ZnHfO3 (R3c); GGA-PBEsol; mean clamped-ion dielectric constant 4.831; long-wavelength index of refraction (isotropic average) 2.198; birefringence Δn (ne − no) -0.032
Tl2YLaTe3S (Pm); GGA-PBEsol (remark: doubtful); mean clamped-ion dielectric constant 9.601; long-wavelength index of refraction (isotropic average) 3.099
Rb2MgGeO4 (I-4); r2SCAN meta-GGA; mean clamped-ion dielectric constant 2.750; long-wavelength index of refraction (isotropic average) 1.658; birefringence Δn (ne − no) -0.013
barium metaantimonate (BaSb2O6) (C2/m); r2SCAN meta-GGA; mean clamped-ion dielectric constant 3.397; long-wavelength index of refraction (isotropic average) 1.843
Cd2MgCaSe4 (P2/m); GGA-PBEsol (remark: doubtful); mean clamped-ion dielectric constant 8.573; long-wavelength index of refraction (isotropic average) 2.928
orthorhombic perovskite potassium metaniobate, biaxially strained by -2.4% in the (001) plane; DFT-LDA; mean clamped-ion dielectric constant 5.290; long-wavelength index of refraction (isotropic average) 2.300; vs experimental value: unstrained KNbO3 (Amm2): electronic permittivity = 4.5 (single crystal, at 1060 nm, square of refractive index at 1.06 um), refractive index = 2.33 (at 633 nm)
CaGeSe2 (R-3m); r2SCAN meta-GGA; mean clamped-ion dielectric constant 9.456; long-wavelength index of refraction (isotropic average) 3.075
Na2YBiTe3Se (Pm); AK13; mean clamped-ion dielectric constant 6.990; long-wavelength index of refraction (isotropic average) 2.644
wolframite-type zinc tungsten oxide; r2SCAN+D3(BJ); mean clamped-ion dielectric constant 4.896; long-wavelength index of refraction (isotropic average) 2.213; vs experimental value: refractive index = 2.2
ordered Y2Al0.5Ga0.5N3 (C2/m); r2SCAN meta-GGA; mean clamped-ion dielectric constant 8.054; long-wavelength index of refraction (isotropic average) 2.838
Ba2Y2O5 (C2/m); r2SCAN+D3(BJ)-ATM; mean clamped-ion dielectric constant 3.913; long-wavelength index of refraction (isotropic average) 1.978
MgZn5S2Se4 (Cm); r2SCAN+D3(BJ)-ATM; mean clamped-ion dielectric constant 5.654; long-wavelength index of refraction (isotropic average) 2.378
wurtzite cadmium(II) telluride; GGA-PBEsol (remark: doubtful); mean clamped-ion dielectric constant 8.918; long-wavelength index of refraction (isotropic average) 2.986; vs experimental value: CdTe (F-43m): electronic permittivity = 7.2 (optical dielectric constant); CdTe (zincblende, F-43m): refractive index = 2.6 (infrared)
YScGa2O4Se2 (I4mm); AM05 (remark: doubtful); mean clamped-ion dielectric constant 5.887; long-wavelength index of refraction (isotropic average) 2.426
ordered PbS0.25Se0.5Te0.25 (R3m); GGA-PBEsol (remark: doubtful); mean clamped-ion dielectric constant 8.437; long-wavelength index of refraction (isotropic average) 2.905
PbSi5C6 (P-4m2); GGA-PBEsol (remark: doubtful); mean clamped-ion dielectric constant 8.175; lattice thermal conductivity at room temperature, averaged over x, y and z 124.5 W/(m K); lattice thermal conductivity perpendicular to the c axis at room temperature 171.7 W/(m K); lattice thermal conductivity κL along c at room temperature 30.13 W/(m K); mean phonon thermal conductivity κph at room temperature, excluding phonon-isotope scattering 136.2 W/(m K); long-wavelength index of refraction (isotropic average) 2.859